When a neutral vacancy on the P sublattice (site 3 of 6) in rhombohedral Ga2In2P3As (R3m) (supercell size: 48 atoms) is calculated with HSE, the computed gap between filled and empty levels is 0.000 eV.
When a (100)-oriented surface of tetragonal CoRhScSi2 (I-4m2) (slab thickness = 3.8 Å) is calculated with r²SCAN, the computed band gap is 0.00 eV.
When monoclinic SnGe3Se8 (C2) is calculated with HSE, the computed band gap is 2.54 eV.
When La4Zn4Al3In (Pm) is calculated with GGA-PBEsol, the density of states within about 0.4 eV of the Fermi level is 0.619 states/eV per atom, the shear modulus (Hill average) is 38.98 GPa, the Young's modulus (Hill average) is 95.75 GPa, the highest zone-centre vibration of the computed cell is 310.7 cm⁻¹, the energy of mixing from LaZnAl and LaZnIn in the C2/m structure is 3.577 meV/atom and the Poisson's ratio (Hill average) is 0.228.